{"compound": "WMnCeKO6", "space_group": "R3m", "method": "r2SCAN+U", "electron density of states mass [m_e]": 5.6, "effective density of conduction states at 300 K [per cm³]": 3.3e+20, "distance to the next conduction band of its spin [eV]": 0.07, "hole density of states mass [m_e]": 35, "effective density of valence states at 300 K [per cm³]": 5.1e+21, "distance to the next valence band of its spin [eV]": 0.03}
{"compound": "sodium cadmium tin chloride (Na2CdSnCl6)", "space_group": "R3", "method": "r2SCAN+rVV10", "electron density of states mass [m_e]": 1.9, "effective density of conduction states at 300 K [per cm³]": 6.5e+19, "distance to the next conduction band [eV]": 1.01, "hole mass [m_e]": 2.3, "hole density of states mass [m_e]": 6.2, "effective density of valence states at 300 K [per cm³]": 3.8e+20}